DFT results

hybrid DFT (HSE06) gives a near-interface Si vacancy in Si$_3$N$_4$/Si(001) (3.8 Å into the Si from interface 1) (remark: one site in one model; the defect moves or rebonds away from this site; includes a wider rearrangement of the stack; this method missed its lab check) an energy of the +2/0 charge transition level above the valence-band maximum of silicon of 0.15 eV.
hybrid DFT (HSE06) predicts that Si$_4$O$_5$N$_2$/Si(001) interface with a nearby nitrogen vacancy (3.4 Å into the amorphous Si4O5N2 from interface 1, at a site bonded to 3 Si) (remark: one site in one model; this method missed its lab check) has an energy of the 0/-1 charge transition level above the valence-band maximum of silicon of 1.07 eV, an energy from the 0/-1 defect level up to the conduction band minimum of silicon of 0.05 eV, a 0/-1 CTL referenced to the VBM of amorphous Si$_4$O$_5$N$_2$ of 3.46 eV and a CTL (0/-1) depth below the a-Si$_4$O$_5$N$_2$ CBM of 2.54 eV.
DFT (r2SCAN) gives a Si dangling bond (backed by three Si) near the interface of HfSiO4 on Si(001) (0.7 Å into the Si from interface 1, the upper (001) face of Si against HfSiO4) (remark: one site in one model; the same calculation in HSE06 failed its lab check) an energy of the 0/-1 charge transition level above the valence-band maximum of silicon of 0.67 eV.
TASK predicts that interstitial H near the interface of SiO2 on Si(001) under 1.5% biaxial tension (5.5 Å into the amorphous SiO2 from interface 1, bonded to 1 O at charge +1, bonded to 1 Si at charge -1) (remark: one site in one model; the same calculation in HSE06 missed its lab check) has an energy of the +1/-1 charge transition level above the valence-band maximum of silicon of 0.47 eV.
hybrid DFT (HSE06) predicts that interstitial H near the interface of HfO2 on Si(001) (3.7 Å into the Si from interface 1, the upper (001) face of Si against HfO2, bonded to 2 Si at charge +1, bonded to 1 Si at charge -1) (remark: one site in one model; its depth differs with its charge; this method missed its lab check) has an energy of the +1/-1 charge transition level above the valence-band maximum of silicon of 0.81 eV, an energy from the +1/-1 defect level up to the conduction band minimum of silicon of 0.32 eV, a +1/-1 CTL referenced to the VBM of amorphous HfO$_2$ of 3.02 eV and a CTL (+1/-1) depth below the a-HfO$_2$ CBM of 2.53 eV.
TASK predicts that an O vacancy near the interface in Hf$_{0.5}$Zr$_{0.5}$O$_2$/SiO$_2$/Si(001) (1.8 Å into the amorphous Hf0.5Zr0.5O2 from interface 3, the second interface of SiO2 with Hf0.5Zr0.5O2, at a site bonded to 1 Hf + 1 Si) (remark: one site in one model; a metastable level in HSE06; not converged with the cell's size; a lower structure may be missing; the same calculation in HSE06 missed its lab check) has an energy of the +2/+1 charge transition level above the valence-band maximum of silicon of 0.47 eV.
hybrid DFT (HSE06) gives interstitial hydrogen near the interface between Al$_2$O$_3$ and Si(001) (7.9 Å into the Si from interface 2, the lower (001) face of Si against Al2O3, bonded to 2 Si at charge +1, bonded to 1 Si at charge -1) (remark: one site in one model; this method missed its lab check) an energy of the +1/-1 charge transition level above the valence-band maximum of silicon of 0.77 eV, an energy from the +1/-1 defect level up to the conduction band minimum of silicon of 0.36 eV, a +1/-1 CTL referenced to the VBM of amorphous Al$_2$O$_3$ of 4.17 eV and a CTL (+1/-1) depth below the a-Al$_2$O$_3$ CBM of 1.27 eV.
TASK gives an N vacancy near the interface of Si2N2O on Si(001) (2.6 Å into the amorphous Si2N2O from interface 2, at a site bonded to 3 Si) (remark: one site in one model; one charge is only metastable; the defect moves or rebonds away from this site; a lower state of another sort isn't counted; the same calculation in HSE06 missed its lab check) an energy of the 0/-1 charge transition level above the valence-band maximum of silicon of 1.39 eV.